DFT results

ScAlSn (space group Cmcm, no. 63)
functional: r²SCAN
density: 4.982 g/cm³
mean distance to the nearest neighbour: 2.895 Å
lattice constant a: 4.104 Å
lattice constant b: 10.66 Å
lattice constant c: 5.810 Å
mean distance from the Sn site to its 9 nearest neighbours: 2.945 Å